Computed values

| Formula | Case | Theory | Remark | Result |
|---|---|---|---|---|
| Co(CH2CHCH2)(CO)3* → Co(CH2CHCH)(CO)3* + H* on I-precovered Co/Si-terminated CoSi(100) (5.1 I/nm²) | A = 1.56 nm² | r2SCAN+rVV10//rev-vdW-DF2 | the same calculation in rev-vdW-DF2 missed its lab check on clean surfaces' barriers; the slab's lower magnetic state isn't used | activation barrier from the adsorbed reactant 1.73 eV; energy of the transition state relative to the gas-phase reactant 1.28 eV |
| surface reaction CH3CH2CH2CH2_ads → CH3CH2CH2CH_ads + H_ads on single-crystal Ir(100) | - | rev-vdW-DF2 | this method missed its lab check | activation barrier from the adsorbed reactant 0.18 eV |
| adsorbed HCOOH → adsorbed HCOO + adsorbed H on Ru(10-15) bearing 2.4 Me-amd ligands per nm² | 1.69 nm² cell, Me-amd: N,N'-dimethylacetamidinate | optB88-vdW//rev-vdW-DF2 | the same calculation in rev-vdW-DF2 missed its lab check on clean surfaces' barriers | activation barrier from the adsorbed reactant 0.28 eV; reverse activation barrier from the separately adsorbed products 1.51 eV |
| reaction RhCl3* → RhCl2* + Cl* on Al/Rh-terminated RhAl(110) precovered with 5.9 Cl per nm² | A = 1.01 nm² | r2SCAN+rVV10//rev-vdW-DF2 | the same calculation in rev-vdW-DF2 missed its lab check on clean surfaces' barriers; an adsorbed state may be short-lived; the saddle has no imaginary mode on a rigid slab | activation barrier from the adsorbed reactant 0.10 eV |
| the reaction HCO* → CH* + O* on Al/Cu-terminated θ-CuAl2(101) | - | RPBE//rev-vdW-DF2 | the surface itself rearranges | activation barrier from the adsorbed reactant 0.27 eV |
| surface decomposition of AlClI* to AlCl* + I* on the Al termination of NiAl(100) | - | RPBE//rev-vdW-DF2 | the saddle is mainly another motion than the bond's breaking | activation barrier from the adsorbed reactant 0.02 eV |
| dissociation of adsorbed CH3CH2I into adsorbed CH2CH2I and H on N(CH3)2-precovered Mo(110) (4.5 N(CH3)2 per nm²) | A = 1.12 nm² | rev-vdW-DF2 | this method missed its lab check on clean surfaces' barriers; the program warned about an electronic state; the layer rearranges into a higher form than its reference, and a lower one may exist; a lower path, on which other bonds change too, may exist; a reactant or product has no intact minimum | activation barrier from the adsorbed reactant 1.04 eV |
| the reaction Al(CH3)2Cl* → Al(CH3)Cl* + CH3* on Al-terminated γ-TiAl(110) precovered with 17.5 F per nm² | 1.37 nm² cell | optB88-vdW//rev-vdW-DF2 | the same calculation in rev-vdW-DF2 missed its lab check on clean surfaces' barriers; the surface itself rearranges; the layer has a lower arrangement that the search missed; the barrier may be too high, as the path starts above the reactants' lowest state; the search may have missed a lower arrangement of the layer; may include a further rebuilding of the surface; DFT didn't follow the whole path | activation barrier from the adsorbed reactant 1.29 eV |
| H–O bond cleavage in adsorbed OH, leaving H* and O*, on CoSi2(110) with mixed Co/Si termination | - | RPBE//rev-vdW-DF2 | - | activation barrier from the adsorbed reactant 0.85 eV |
| reaction Ir(acac)(CO)* → Ir(acac)* + CO* on Si-terminated IrSi(011) (axes b < a < c) | acac: acetylacetonate | optB88-vdW//rev-vdW-DF2 | the same calculation in rev-vdW-DF2 missed its lab check | activation barrier from the adsorbed reactant 1.49 eV |
| reaction cyclo[C(CH3)(SiI3)CHCHCHCH]* → cyclo[C(CH3)(SiI2)CHCHCHCH]* + I* on Si-terminated HfSi(210) (axes b < c < a) | - | r2SCAN+rVV10//rev-vdW-DF2 | the same calculation in rev-vdW-DF2 missed its lab check; an adsorbate has partly split; the barrier may be too low, as DFT didn't follow the whole path; it probably has a faster way to split | activation barrier from the adsorbed reactant 0.00 eV |
| the reaction AlH(Cp)* → AlH* + (Cp)* on Al/Cu-terminated η2-CuAl(001) (axes b < c < a) | - | r2SCAN+rVV10//rev-vdW-DF2 | the same calculation in rev-vdW-DF2 missed its lab check | activation barrier from the adsorbed reactant 0.31 eV |
| HfH(NH)* → HfH* + NH* on Hf/N-terminated HfN(100) | - | optB88-vdW//rev-vdW-DF2 | the same calculation in rev-vdW-DF2 missed its lab check | activation barrier from the adsorbed reactant 2.33 eV |
| reaction NiCp(NO)* → Ni(Cp)* + NO* on Ni/Si-terminated NiSi(111) precovered with 2.6 Si per nm² | A = 1.16 nm² | r2SCAN+rVV10//rev-vdW-DF2 | the same calculation in rev-vdW-DF2 missed its lab check on clean surfaces' barriers; an adsorbed state may be short-lived | activation barrier from the adsorbed reactant 0.22 eV |
| the reaction SiCl* → Cl* + Si* on Rh(100) | - | rev-vdW-DF2 | this method missed its lab check | activation barrier from the adsorbed reactant 0.76 eV |
| the reaction MoI4* → MoI3* + I* on Si-terminated tetragonal MoSi2(112) precovered with 19.4 Mo per nm² | 1.24 nm² cell | optB88-vdW//rev-vdW-DF2 | the same calculation in rev-vdW-DF2 missed its lab check on clean surfaces' barriers; the surface itself rearranges; the layer rearranges into a lower form than its reference; an adsorbed state may be short-lived; it may split as it lands; the barrier may be too high, as the path starts above the reactants' lowest state; only an estimate, as no saddle converged; further bonds break past the saddle | activation barrier from the adsorbed reactant 0.55 eV |